First-principles data

crystal	case	functional	result
gaseous ZnI2⁻	doublet, anion of: zinc diiodide	ωB97X-D3(BJ)	zero-point vibrational energy (ZPVE) 0.026 eV
gaseous Pt(MeCp)	name: (methylcyclopentadienyl)platinum	ωB97X-D3(BJ)	zero-point vibrational energy (ZPVE) 2.998 eV
gaseous SiH(OH)⁺	doublet, cation of: hydrido(hydroxo)silicon	ωB97X-D3(BJ)	zero-point vibrational energy (ZPVE) 0.547 eV
gaseous CoH(CO)⁻	doublet, anion of: carbonylhydridocobalt	ωB97X-D3(BJ)	zero-point vibrational energy (ZPVE) 0.352 eV; harmonic frequency of the softest vibrational mode 257 cm⁻¹; max. harmonic vib. freq. 1923 cm⁻¹